DFT results

wurtzite GaN, defect pair of an Al dopant on a Ga site and a missing Ga atom, charge -2, C1 symmetry, local vibrational mode: the 3rd highest of 5 found about its light atoms, in a phonon gap / r²SCAN (remark: its lab check passed, but had no case like this) / harmonic ¹⁴N → ¹⁵N isotope shift for an N atom 1.80 Å from the defect Al atom -5.4 cm^-1
4H-SiC (P63mc, #186), defect pair of the C self-interstitial and the C self-interstitial, 4H polytype, charge +1, Cs symmetry, local vibrational mode: the highest of 4, shared by the defect's C and C / r²SCAN / Δω_harm (¹²C→¹³C at both defect C atoms) -57.6 cm^-1 / ¹²C→¹³C isotope shift of the harmonic frequency for one C atom 1.39 Å from the defect's C -7.1 cm^-1
m-HfO2, defect pair of a La dopant on a Hf site and a H interstitial, charge +1, C1 symmetry, local vibrational mode: the 2nd highest of 2, a bend or wag of H across its bond to O / r²SCAN / harmonic wavenumber shift Δν for ¹⁸O-for-¹⁶O substitution at one oxygen atom 0.98 Å from the defect's hydrogen -3.3 cm^-1
2H-WSe2 (P63/mmc, #194), defect pair of a N dopant on a Se site and a P dopant on a Se site, 2H polytype, at the measured lattice, charge 0, C1 symmetry, local vibrational mode: the 3rd highest of 7 / r²SCAN / harmonic ¹⁴N → ¹⁵N isotope shift for the defect N atom -18.5 cm^-1